* In2GaAlAs4 (#115), tellurium dopant on an arsenic site (Te_{As}) (next to 2 Ga and 2 In), site fraction 1/16: DFT-r2SCAN lattice parameter along the a axis 4.201 Å, unit-cell parameter c 11.87 Å, average bond length at the dopant site (4 nearest neighbors) 2.798 Å, volumetric strain based on volume per atom 2.649 %
* B1 ScAs (001) surface, 13.5 Å slab: DFT (LDA) DOS within ~0.2 eV of E_F 0.131 states/eV per atom
* Ba2SrCaBi2 (#115): vdW-DF2 DOS within ~0.4 eV of E_F 1.084 states/eV per atom, ΔE_mix vs. P4/nmm BaCaBi and P4/nmm BaSrBi 5.718 meV/atom
* Sr5Au2O8 (#139): DFT-HSE06 calculated energy gap 3.01 eV